{"compound": "Sr2SiS4", "space_group": "P2_1, no. 4", "system": "(10-1)-oriented surface", "method": "r2SCAN+rVV10", "ionization energy [eV]": 4.73}
{"compound": "calcium ferrite-type CaAl2O4", "space_group": "Pnma", "system": "(100) surface", "method": "r2SCAN+rVV10", "ionization energy [eV]": 3.38}
{"compound": "Ga4SiO8", "space_group": "C2/m, no. 12", "system": "(20-1)-oriented surface", "method": "r2SCAN meta-GGA", "ionization energy [eV]": 8.23}
{"compound": "Ca2GeO4", "space_group": "Fd-3m, no. 227", "system": "(100)-oriented surface", "method": "r2SCAN meta-GGA", "ionization energy [eV]": 6.01}